| compound | functional | remark | log10 per-collision reaction probability (HPL, 100 °C) | log10 per-collision reaction probability (HPL, 200 °C) | log10 per-collision reaction probability (HPL, 300 °C) | log10 per-collision reaction probability (HPL, 400 °C) |
|---|---|---|---|---|---|---|
| MoO2Cl + SiCl4 abstraction channel of the gas-phase MoO2Cl2 + SiCl3 reaction | transition-state theory with Eckart tunneling on ωB97M-V//ωB97X-D3(BJ) | not checked against measurements; overstated, as the saddle lies below the reactants | -5.1 | -5.3 | -5.4 | -5.5 |